Computed values

- EuIn$_2$Sn in P4/mmm: r²SCAN Eu-site μ$_{spin}$ magnitude (incl. SOC) 6.79 Bohr magnetons
- Ba$_2$Cu in I4/mmm: r²SCAN+rVV10 avg. Bader vol. (Ba) 40.4 Å3, avg. Bader vol. (Cu) 36.2 Å3
- MgCo$_4$(P$_2$O$_7$)$_4$ in P1: r²SCAN+U V/N 11.4 Å³/atom
- La$_2$PdSn$_8$ in P4/mmm: r²SCAN avg. Bader vol. (La) 22.9 Å3, avg. Bader vol. (Pd) 20.6 Å3, avg. Bader vol. (Sn) 28.0 Å3
- SrMgAu$_2$Zn$_2$ in P$\bar{3}$m1: r²SCAN electric field gradient V$_{zz}$ at Sr -3.64 ×10²¹ V/m², η$_Q$(Sr) 0.00, Sr NQCC (absolute value) 26.9 MHz, highest zero-field quadrupole resonance frequency of the Sr nuclei 4.48 MHz, electric field gradient V$_{zz}$ at Mg 0.71 ×10²¹ V/m², η$_Q$(Mg) 0.00
- CaFeAl11 in C2/m: r²SCAN V/N 16.7 Å³/atom
- RbBa$_2$Os$_3$O$_{12}$ in R$\bar{3}$m: HSE06 calculated band gap in one spin channel 1.64 eV
- Ba$_2$PbUS$_6$ in C2/m: HSE06 calculated lowest direct bandgap 1.76 eV, calculated E$_{gap}$ with SO coupling 1.08 eV, calculated E$_g$^dir (with SOC) 1.35 eV